YGe2 (space group Cmmm), wavelength: 633, thickness: 10 | PBEsol | minimum ħω_p over polarizations: 2.98 eV | ratio of the second-largest to the largest principal plasma energy: 0.88 | optical reflectivity at a wavelength of 633 nm: 62 % | Q_LSP (−ε′/ε″) at 633 nm: 0.28 | lightness index L*: 81 | a* value: 1